First-principles data

compound; theory; remark; result
one H2O molecule on free-standing graphene with a six-atom hole (one ring) whose 6 rim atoms are replaced by N; RPBE-D3(0) on r2SCAN+rVV10 geometries; "r2SCAN+rVV10 missed its lab check on the few such cases measured; may not be converged; one such state, which may not be the lowest"; energy relative to the free gas (dissociated and chemisorbed) 0.337 eV
one Ar atom on free-standing graphene with a six-atom hole (one ring); rev-vdW-DF2 on r2SCAN+rVV10 geometries; "r2SCAN+rVV10 missed its lab check on the few such cases measured; partly strain, at r2SCAN+rVV10's lattice constant"; "energy at the top of the permeation barrier, measured from the gas-phase level 0.47 eV; diffusion barrier through the sheet, starting from the physisorption site 0.57 eV"
one molecule of NO on a suspended monolayer h-BN membrane lacking one nitrogen atom and the three atoms bonded to it (all 6 pore-rim atoms replaced by oxygen); r2SCAN+rVV10; r2SCAN+rVV10 missed its lab check on the few such cases measured; "energy at the top of the permeation barrier, measured from the gas-phase level 0.42 eV; adsorption energy (in its physisorption well on the way in, negative if bound) -0.195 eV; adsorption energy (in its physisorption well on the way out, negative if bound) -0.107 eV"
defect-free freestanding 1H-TaS₂ monolayer with one He atom on it; RPBE-D3(0) on rev-vdW-DF2 geometries; "r2SCAN+rVV10 missed its lab check on the few such cases measured; partly strain, at rev-vdW-DF2's lattice constant"; "energy at the top of the permeation barrier, measured from the gas-phase level 3.44 eV; diffusion barrier through the sheet, starting from the physisorption site 3.47 eV; barrier from the energy minimum inside the pore to the highest point along the translocation pathway 0.85 eV"
one Ar atom on free-standing pristine monolayer InSe; r2SCAN+rVV10; r2SCAN+rVV10 missed its lab check on the few such cases measured; "energy at the top of the permeation barrier, measured from the gas-phase level 4.96 eV; energy of physisorption (negative if energetically favourable) -0.084 eV; energy at the in-pore minimum relative to the free gas 2.28 eV; diffusion barrier through the sheet, starting from the physisorption site 5.04 eV; barrier from the energy minimum inside the pore to the highest point along the translocation pathway 2.68 eV"
one He atom on free-standing graphene with a six-atom hole (one ring) whose 6 rim atoms are replaced by O; RPBE-D3(0) on r2SCAN+rVV10 geometries; "r2SCAN+rVV10 missed its lab check on the few such cases measured; partly strain, at r2SCAN+rVV10's lattice constant"; "energy at the top of the permeation barrier, measured from the gas-phase level 0.005 eV; diffusion barrier through the sheet, starting from the physisorption site 0.041 eV"
one argon atom on defect-free free-standing single-layer hexagonal BN; rev-vdW-DF2 on r2SCAN+rVV10 geometries; "r2SCAN+rVV10 missed its lab check on the few such cases measured; bonds of the sheet break open; partly strain, at r2SCAN+rVV10's lattice constant"; "energy at the top of the permeation barrier, measured from the gas-phase level 12.93 eV; diffusion barrier through the sheet, starting from the physisorption site 13.02 eV"
one Ne atom on free-standing monolayer 1H-WSe2 with two Se vacancies, one in each face and as close as they can be; RPBE-D3(0) on r2SCAN+rVV10 geometries; "r2SCAN+rVV10 missed its lab check on the few such cases measured; bonds of the sheet break open; new bonds form within the sheet; partly strain, at r2SCAN+rVV10's lattice constant"; "energy at the top of the permeation barrier, measured from the gas-phase level 5.35 eV; diffusion barrier through the sheet, starting from the physisorption site 5.42 eV"